Simulation summary

interstitial H in amorphous In-Sn-Zn oxide (In:Sn:Zn = 3:1:2), Fermi level at the conduction band minimum, against ½H2 by HISS (remark: a learned potential made the glass; not checked against measurements) → standard deviation over samples of the formation energy at the most stable site (charge +1) 0.10 eV, standard deviation over samples of the formation energy at the most stable site (charge -1, counting only the hydride at -1) 0.12 eV
an O vacancy in amorphous In-Zn oxide (In:Zn = 1:2), Fermi level at the conduction band minimum, against ½O2 by DFT-r2SCAN (remark: a learned potential made the glass; not checked against measurements) → standard deviation over samples of the formation energy at the most stable site (charge +2) 0.21 eV